At the r2SCAN with half a core hole level, an O atom (neighbours Ga at 1.91 Å (which has 5 O), Zn at 1.94 Å (4 O), In at 2.07 Å (6 O)) in amorphous In-Ga-Zn oxide (In:Ga:Zn = 2:1:2) (defect-free, quenched sample 1, 1 eV broadening, energy scale calibrated to ZnO's measured peak) (remark: such values missed their lab check; a learned potential made the glass) shows a X-ray absorption onset E$_{onset}$ at the O K edge (0.25 Mb criterion) of 531.66 eV, a spectral centroid E$_c$ of the oxygen K-edge absorption in the range 528 to 548 eV of 538.95 eV, an energy position of peak 1 of 3 in the O K-edge X-ray absorption near-edge structure of 534.1 eV, an O K-edge absorption peak energy (2nd of 3 peaks) of 537.7 eV and an energy of the 3rd of 3 absorption maxima at the oxygen K edge of 543.3 eV. At the RPBE level, a Ge dangling bond bonded to two Si atoms and one Ge atom near the interface between SiO$_2$ and fully relaxed Si$_{0.5}$Ge$_{0.5}$(001) (0.5 Å into the Si0.5Ge0.5 from interface 2, total charge 0, reaction: Ge• + H2 → Ge-H + H) (remark: one path at one site in one model; the released atom ends up bonded, not free; the same calculation in HSE06 missed its lab check) shows an E$_{IS}$ relative to neutral DB + H$_2$(g) of 0.10 eV and an asymptotic reaction energy (separated reactants to separated products) of 1.62 eV. At the LAK on r2SCAN geometries level, an O atom (bonded to 3 In and 1 Ga at 1.94 to 2.30 Å) in amorphous InGaZnO_x (In/Ga/Zn molar ratio 3/1/1) (defect-free, quenched sample 2) (remark: such values missed their lab check; a learned potential made the glass) shows a NQCC C_Q for ¹⁷O of 2.09 MHz. According to ωB97X-D3(BJ), the transition state of the gas-phase abstraction Ru(C2H5)Cp(CO)2 + H → Ru(CH3CH)Cp(CO)2 + H2 (doublet path) has a breaking carbon–hydrogen bond distance of 1.32 Å, a Mayer bond index of the breaking C···H bond of 0.51, a forming H–H bond length of 0.98 Å and a Mayer bond index of the incipient H–H bond of 0.43. At the r2SCAN with HSE06 band edges + a polaron self-interaction correction level, Gd incorporated on the Zr sublattice in polar orthorhombic ZrO$_2$ (in the growth that favours it most, with chemical potentials relative to the elements of -7.95 eV for Gd and -8.99 eV for Zr) (remark: the guest's 4f shell is frozen; not checked against measurements) shows a formation energy at the VBM for charge state 0 of 1.96 eV. According to r2SCAN with semicore states, the 24 Zn atoms in amorphous Ga-Zn oxide (Ga:Zn = 2:1) (defect-free, quenched sample 2) (remark: such values missed their lab check; a learned potential made the glass) has a mean abs(C_Q) of Zn-67 over all sites of 26.1 MHz, a magnitude of the ⁶⁷Zn quadrupole coupling constant C_Q averaged over the 18 atoms with 4 O nearest neighbors of 25.3 MHz and a magnitude of the ⁶⁷Zn quadrupole coupling constant C_Q averaged over the 5 atoms with 5 O nearest neighbors of 21.6 MHz. According to r2SCAN molecular dynamics, a lattice O atom given an initial recoil energy in HfO$_2$ (monoclinic baddeleyite structure, axes a < b < c, β = 99°, bonded to 4 Hf, 192-atom cell at 0 K, kicked about 3° off [001], 50° from pointing at a bonded neighbour, on a line that passes 0.2 Å from the O atom 2.6 Å ahead, one trajectory after a recoil of 20.6 eV) (remark: may be off, as a trajectory didn't conserve energy well) has a distance between the recoiling atom and its original site 2.88 fs into the recoil of 0.45 Å, a distance between the recoiling atom and its original site 3.62 fs into the recoil of 0.56 Å, a distance between the recoiling atom and its original site 5.98 fs into the recoil of 0.89 Å, a distance between the recoiling atom and its original site 8.74 fs into the recoil of 1.22 Å, a distance between the recoiling atom and its original site 12.18 fs into the recoil of 1.53 Å and a distance between the recoiling atom and its original site 19.37 fs into the recoil of 2.02 Å. At the DFT-LDA level, Zn-Si co-doped wurtzite GaN with 8.33% Zn and 8.33% Si on the cation sites ((0001) film at -2% biaxial strain, one quasi-random Ga40Zn4Si4N48 cell, single domain) (remark: not checked against measurements) shows a second-order elastic constant C11 of 395 GPa, a second-order elastic constant C12 of 169 GPa, a second-order elastic constant C13 of 113 GPa, a second-order elastic constant C33 of 446 GPa and a second-order elastic constant C44 of 91 GPa. At the ωB97X-D3(BJ) level, gaseous InFI2⁺ (doublet, cation of: fluorodiiodoindium) shows a zero-point energy correction of 0.083 eV. At the ωB97M-V//ωB97X-D3(BJ) level, the reaction NiBr(NH$_2$)(g) + e⁻ → Ni(NH$_2$)⁻(g) + Br(g) (remark: not checked against measurements; a ground state's spin is unsure) shows a thermochemical onset at 0 K of 2.87 eV. At the r2SCAN meta-GGA level, interstitial O in amorphous In-Ga-Zn oxide (In:Ga:Zn = 2:3:1) (at a site where it rests at charge 0 as a peroxide ion, with O bonded to Ga at 1.93 Å, In at 2.18 Å, In at 2.41 Å, and O bonded to Ga at 2.04 Å, Ga at 2.25 Å) (remark: a learned potential made the glass; not checked against measurements, and a related check on crystals missed; one site in one model) shows a trap level E$_t$ − E$_v$ (0/-2) of 0.53 eV. According to r2SCAN molecular dynamics, a lattice Al atom given an initial recoil energy in AlN [#186] (wurtzite structure, bonded to 4 N, 192-atom cell at 0 K, kicked about 3° off the line of one of its bonds, away from that neighbour, 67° from pointing at a bonded neighbour, 72° from the c axis, on a line that passes 1.3 Å from the Al atom 4.2 Å ahead, one trajectory after a recoil of 29.7 eV) has a final N$_{vac}$(Al) of 1, a final N$_{vac}$(N) of 0.00, a number of surviving interstitials, off-site atoms and antisites of 2, a number of atoms that replaced another atom of the same element of 0.00 and a final PKA distance d$_{final}$ from its starting site of 3.8 Å. According to rev-vdW-DF2, the CH$_3$C(CH)CHC(CH)CH$_3$ + O → CH$_3$C(C)CHC(CH)CH$_3$ + OH reaction with all species adsorbed on Ru(10-15) (remark: not checked against measurements) has a ΔE$_r$ (each adsorbed species calculated separately) of -0.38 eV. According to r2SCAN-D4//ωB97X-D3(BJ), the gas-phase electron-impact dissociative ionization Ge(OH)$_4$ + e⁻ → OH⁺ + Ge(OH)$_3$ + 2e⁻ (remark: not checked against measurements) has a thermochemical onset at 0 K of 17.24 eV. According to LAK + Landauer transport, the twin boundary in TaN (WC-type, twin plane (10-11)) (remark: the same calculation in r2SCAN missed its lab check on pure metals' clean boundaries; sensitive to the cell, as the crystal has few channels) has an ASR (area-specific resistance) of 74.3 fΩ m², a mean electron reflection probability of 64.9 % and a conductance per area from the Landauer formula of 0.008737 ×10¹⁵ S/m². At the transition-state theory on r2SCAN+rVV10 level, the reaction Ru(tmm)(CO)3 → Ru(tmm)(CO)2* + CO (Ru(tmm)(CO)3 = tricarbonyl(trimethylenemethane)ruthenium) at a full inhibitor layer of pivalic acid (bound by tBuCOOH + OH* → C5H9O2* + H2O; 2.8 per nm²), less one molecule per cell, on amorphous SiO$_2$ surface bearing 4.1 OH groups per nm² (1.45 nm² cell, gas at 10 Pa) (remark: not checked against measurements; one patch of a glass that a learned potential made; the slab has a lower form; with estimated vibrations) shows a log10 of the net turnover frequency in s⁻¹ at 150 °C, neglecting competing reactions of -16.1, a log10 of the net turnover frequency in s⁻¹ at 250 °C, neglecting competing reactions of -13.3 and a log10 of the net turnover frequency in s⁻¹ at 350 °C, neglecting competing reactions of -11.5.